Simulation summary

non-crystalline GeSe2, reaction Ge-Se + HBr → Ge-Br + H-Se of one molecule with one Ge-Se bond, one bond selected for low E_TS, r = 2.5 Å, CN(attacked Ge) = 3 Se, CN(leaving Se) = 2 Ge, θ(Ge–Se–Ge) = 93° by PBE0-D3(BJ) on r²SCAN+rVV10 geometries (remark: the same calculation in r2SCAN+rVV10 missed its lab check on reaction energies; a learned potential made the glass) → reaction energy (from the free gas and the empty glass, negative if favourable) -0.37 eV
SiH2CH3–H bond-breaking step SiH3CH3* → SiH2CH3* + H* on Si-terminated NiSi2(111) with 5.2 CH3 nm⁻² preadsorbed, in-plane cell area 1.15 nm² by rev-vdW-DF2 (remark: not checked against measurements) → reaction energy (each species adsorbed separately) -0.45 eV
reaction H2* + I* → HI* + H* on Al/Sc-terminated Al3Sc(111) precovered with 6.0 I per nm², in-plane cell area 1.16 nm² by optB88-vdW//rev-vdW-DF2 (remark: not checked against measurements) → reaction energy (each species adsorbed separately) 0.59 eV
elementary step CH2C(O)CCHC* + O* → CHC(O)CCHC* + OH* on Ir(100) by RPBE//rev-vdW-DF2 (remark: not checked against measurements) → reaction energy (each species adsorbed separately) -0.57 eV
SiHCl3* dissociation into SiCl3* and H* on Si-terminated Mo3Si(110) with 8.9 preadsorbed C atoms per nm², in-plane cell area 1.35 nm² by rev-vdW-DF2 (remark: not checked against measurements; the surface itself rearranges; an adsorbed state may be short-lived; may include a further rebuilding of the surface) → reaction energy (each species adsorbed separately) -1.11 eV
reaction Hf(N(CH3)2)3(NH2)(Cp)* + H* → Hf(N(CH3)2)2(NH2)(Cp)* + HN(CH3)2* on Hf/N-terminated HfN(100) by rev-vdW-DF2 (remark: this method puts whole depositions too far uphill) → reaction energy (each species adsorbed separately) -0.11 eV
formation of SiH* and hfac* from SiHOC(CF3)(CHC(CF3)(O))* on the (100) facet of Rh, hfac: hexafluoroacetylacetonate by rev-vdW-DF2 (remark: not checked against measurements) → reaction energy (each species adsorbed separately) -0.45 eV
OH- and H-passivated Si(100)-2×1 with one of each per dimer, lined up on opposite sides of the dimer row, reaction O-H* + O-Sn(NMe2)3* → (O)2Sn(NMe2)2* + HNMe2 (later ligand exchange; following O-H* + Sn(NMe2)4 → O-Sn(NMe2)3* + HNMe2; the grafted Sn is bonded to one O of the surface), in-plane supercell area of 1.18 nm² by RPBE//r²SCAN+rVV10 (remark: not checked against measurements; may be largely strain) → reaction energy (to the separated products) -0.37 eV, reaction energy (to the adsorbed products, before desorption) 0.00 eV, desorption energy of the gaseous product -0.37 eV
otherwise H-terminated 3C-SiC(001)-(2×1) surface, reaction CH3* → CH2* + H* (decomposition of an adsorbed fragment; the group's H moves to a surface Si atom that is bonded to its site) at the two atoms of one dimer (Si-CH3 and bare Si), A = 1.52 nm² per surface cell by ωB97M-V//r²SCAN+rVV10 (remark: not checked against measurements) → reaction energy 0.56 eV
cyclo[C(CHCH2)CCHCHCH]* → cyclo[C(CHCH2)CCCHCH]* + H* on the Al-terminated (100) surface of NiAl by r²SCAN+rVV10//rev-vdW-DF2 (remark: not checked against measurements) → reaction energy (each species adsorbed separately) -0.07 eV
reaction of adsorbed Ni(tmeda)Cl2 with adsorbed AlCl3 to give adsorbed Ni(tmeda)Cl and adsorbed AlCl4 on Al-terminated Ni2Al3(10-11), tmeda: tetramethylethylenediamine by rev-vdW-DF2 (remark: this method puts whole depositions too far uphill) → reaction energy (each species adsorbed separately) 0.16 eV
hydrogen transfer from adsorbed BH2N(C(CH3)(NCH3))(CH3) to the Ru(10-11) surface leaving adsorbed BHN(C(CH3)(NCH3))(CH3) by rev-vdW-DF2 (remark: not checked against measurements; a lower, chelated state may have been missed) → reaction energy (each species adsorbed separately) -0.34 eV